Crystal; Space group; System; Method; Remark; PL peak position for radiative hole capture by the -1 charge state [eV]
triclinic ordered GeSe0.75S0.25; P-1, triclinic; Ru_Ge, ordered alloy, Wyckoff 2i, site coordination 1 S + 2 Se, d_avg = 2.53 Å; r2SCAN+rVV10 with HSE06 band edges; "a charge may not be stable; such peaks were too low in GaN"; 0.60